According to r²SCAN molecular dynamics, a PKA on the W sublattice of tungsten(IV) selenide (WSe2) (2H polytype, 6-fold Se-coordinated, 150-atom supercell at 0 K, r2SCAN+rVV10 lattice constants, recoil along [1 -0.71 -0.29 -0.73], 24° from the nearest bond direction, impact parameter 1.0 Å to the Se atom 2.3 Å ahead, single trajectory at a 27.1 eV recoil) has a distance of the primary knock-on atom (PKA) from its initial position at 9.45 fs of 0.49 Å, a distance of the primary knock-on atom (PKA) from its initial position at 14.04 fs of 0.71 Å, a distance of the primary knock-on atom (PKA) from its initial position at 19.18 fs of 0.93 Å, a distance of the primary knock-on atom (PKA) from its initial position at 27.89 fs of 1.22 Å, a distance of the primary knock-on atom (PKA) from its initial position at 43.15 fs of 1.60 Å and a distance of the primary knock-on atom (PKA) from its initial position at 63.25 fs of 2.07 Å.